Calculated properties

PET-OMAD-S (machine-learned potential) run on monoclinic CNRb (Cc), at p = 0.5 GPa finished: volume = 25 Å³/atom
GGA-PBEsol run on CoPtSi2 (Pmc21) finished: volume = 13 Å³/atom
GGA-PBEsol run on AuCoTi6 (I4/mmm) finished: volume = 15 Å³/atom
WC run on NiPdSiSr (P-6m2) finished: volume = 19 Å³/atom
HSE run on PSb2Y3 (P-3m1), ε_biax = +0.75% in the (0001) plane finished: volume = 27 Å³/atom
HSE run on AlB4N5 (I-4m2), -1.5% biaxial strain in the (100) plane finished: volume = 6 Å³/atom
r²SCAN run on Ba6CaAu (I4/mmm) finished: volume = 52 Å³/atom
PET-OMat-S (machine-learned potential) run on BaHg2 (Imma) finished: volume = 33 Å³/atom
r²SCAN run on Ca4Bi2O (I4/mmm), +1.5% uniaxial strain along [100] finished: volume = 27 Å³/atom
GGA-PBEsol run on CuPd2Sn (P4/mmm) finished: volume = 15 Å³/atom
GGA-PBEsol run on Al4GeSnTe2 (I-4) finished: volume = 28 Å³/atom
r²SCAN run on RhPd4Zn5 (P4/mmm) finished: volume = 14 Å³/atom